formula & symmetry & system & theory & remark & result \\
\hline
ZrFe5B2 & Immm & - & GGA-PBEsol & - & formation energy -0.38 eV/atom \\
C$_5$H$_3$BrN$_2$Se$_2$ & No. 1 & at 4 GPa & r²SCAN+D3(BJ)-ATM & - & calculated band gap 2.14 eV \\
GaB$_4$NP$_4$ & No. 160 & - & r²SCAN & - & density of states within about 0.2 eV of the Fermi level 0.108 states/eV per atom \\
BiGaMg$_2$O$_6$ & No. 146 & - & HSE & - & calculated band gap 2.86 eV \\
Fe$_5$BSi$_2$ & No. 140 & - & r²SCAN & - & density of states within about 0.4 eV of the Fermi level 0.584 states/eV per atom; spin polarisation near the Fermi level -59.49 %; shear modulus (Hill average) 107.9 GPa; Young's modulus (Hill average) 272.6 GPa; elastic constant C11 355.2 GPa; elastic constant C12 150.5 GPa \\
AlCuMg$_2$S$_4$ & No. 121 & - & r²SCAN-L & doubtful & hole mass (harmonic mean over directions) 1.912 m_e \\
Mg$_5$Ag & No. 140 & - & r²SCAN & - & volume 22.4 Å³/atom \\
InAu$_2$Gd$_2$ & No. 127 & - & GGA-PBEsol & - & lowest optical phonon at the zone centre (negative if imaginary) 50.21 cm⁻¹ \\
Co3Ni & I4/mmm & - & TM & - & density of states within about 0.2 eV of the Fermi level 0.889 states/eV per atom; spin polarisation near the Fermi level -71.39 %; largest spin moment on one atom 1.738 μB \\
stannite-type SnHgCu$_2$S$_4$ & - & at 8 GPa & GW (G0W0 from HSE06) & - & onset of strong absorption (10 per μm) 1.960 eV; reflectance at 589 nm 29.42 %; refractive index at 589 nm 3.255; extinction coefficient at 589 nm 0.584; refractive index at 193 nm 2.266; extinction coefficient at 193 nm 1.709 \\
ZrHf$_4$Se$_{10}$ & - & sheet & GW (G0W0 from PBEsol) & - & calculated smallest direct gap 2.410 eV \\
CaB$_2$S$_4$ & No. 87 & - & GGA-PBEsol & - & lowest optical phonon at the zone centre (negative if imaginary) -118.0 cm⁻¹ \\
Bi$_2$UO$_6$ & No. 164 & +1.5% biaxial strain in the (0001) plane & r²SCAN & - & static dielectric constant 48.1 \\
Al$_6$Fe$_6$Cu$_3$Mn & No. 5 & +1% biaxial strain in the (010) plane & PET-OMat-S (machine-learned potential) & - & energy relative to the unstrained cell 2.266 meV/atom; mean in-plane stress, positive in tension 2.911 GPa \\
Ag$_2$SiSe$_3$ & No. 14 & - & r²SCAN & - & hole mass (harmonic mean over directions) 1.050 m_e \\
HfZrSe$_2$Te$_2$ & No. 10 & -1.5% uniaxial strain along [100] & vdW-DF3-opt1 & - & volume 27.0 Å³/atom \\